{"formula": "La2Pd2Ge(101) surface", "sg": "P4/mbm", "case": "10.6 Å film", "xc": "r²SCAN", "work function φ [eV]": 2.93}
{"formula": "MgPtIn", "sg": "I4mm", "xc": "GGA-PBEsol", "computed band gap Eg [eV]": 0.00}
{"formula": "Cu2CdGeTe4", "sg": "I-42m", "case": "Pb_{Cu}, 1 in 8", "xc": "HSE", "computed largest Eg near the Fermi energy [eV]": 0.505, "computed electronic gap between occupied and empty levels [eV]": 0.000}
{"formula": "Nb5CuO6", "sg": "P4/mmm", "case": "far pair", "xc": "r²SCAN", "density of electronic states g(E) within roughly 0.4 eV on either side of the Fermi level [states/eV per atom]": 0.283}